DFT results

crystal, case, theory, remark, ΔETS (vs. separated reactants) [eV]
amorphous SiO2 with 4.1 OH per 100 Å² of surface, "reaction [C4H9O3P]H* + HfI4 → [C4H9O3P]HfI3* + HI at a full inhibitor layer of butylphosphonic acid (bound by BuPO3H2 + OH* → PC4H10O3* + H2O; 3.4 per nm²), less one molecule per cell,, slab cell with a surface area of 1.45 nm²", r²SCAN+rVV10, "not checked against measurements; from a constrained structure, not a true saddle; one patch of a glass that a learned potential made; the products lie above the transition state; the slab has a lower form", -1.69